DFT results

Q: What does HSE03 give for Rh7Al [Fm-3m, cubic]?
A: The near-Fermi-level density of states (DOS, window half-width ≈ 0.4 eV) is 0.687 states/eV per atom.

Task: estimate the r2SCAN+rVV10 result for Mo.
Answer: near-Fermi-level density of states (DOS, window half-width ≈ 0.4 eV) 0.602 states/eV per atom

Q: What does PBEsol give for NbMo3As6 [Cm, monoclinic]?
A: The near-Fermi-level density of states (DOS, window half-width ≈ 0.4 eV) is 0.434 states/eV per atom.

Task: estimate the PBEsol result for CoNiPt2 [P4/mmm, tetragonal].
Answer: near-Fermi-level density of states (DOS, window half-width ≈ 0.4 eV) 1.340 states/eV per atom, DOS spin polarization near EF -52.98 %, highest spin moment of any atom 1.884 μ_B, mL (most magnetic element) 0.109 μ_B and formation energy referenced to the P4/mmm phases of CoPt and NiPt 6.452 meV atom⁻¹

Task: estimate the r²SCAN result for the point defect Sc_{Y} in LaYSeS [R3m, rhombohedral] (1 in 7).
Answer: near-Fermi-level density of states (DOS, window half-width ≈ 0.4 eV) 0.447 states/eV per atom

Task: estimate the LDA result for the neutral point defect V_{Y} (site 1 of 2) in LaY4Se5 [R-3m, rhombohedral] (30-atom cell).
Answer: near-Fermi-level density of states (DOS, window half-width ≈ 0.4 eV) 0.431 states/eV per atom

Task: estimate the PBEsol result for AgCu2Al4 [Fmm2].
Answer: near-Fermi-level density of states (DOS, window half-width ≈ 0.4 eV) 0.361 states/eV per atom

Q: What does PBEsol give for IrCo5Al2 [Amm2, orthorhombic]?
A: The near-Fermi-level density of states (DOS, window half-width ≈ 0.4 eV) is 1.283 states/eV per atom, the DOS spin polarization near EF is -59.20 % and the highest spin moment of any atom is 1.420 μ_B.

Task: estimate the PBEsol result for Mo2Ir3B5 [Imm2, orthorhombic].
Answer: near-Fermi-level density of states (DOS, window half-width ≈ 0.4 eV) 0.356 states/eV per atom

Task: estimate the PBEsol result for the point defect Ge_{As} in Sc8CAs3S3 [R-3m, rhombohedral] (1 in 6).
Answer: near-Fermi-level density of states (DOS, window half-width ≈ 0.4 eV) 0.517 states/eV per atom

Task: estimate the LDA result for HfZr5NbN7 [R3m].
Answer: near-Fermi-level density of states (DOS, window half-width ≈ 0.4 eV) 0.334 states/eV per atom

Task: estimate the r²SCAN result for Cd substituting for Ga (14-fold site) in YRh4CuGa2 [P4/mmm] (1 in 8).
Answer: near-Fermi-level density of states (DOS, window half-width ≈ 0.4 eV) 0.537 states/eV per atom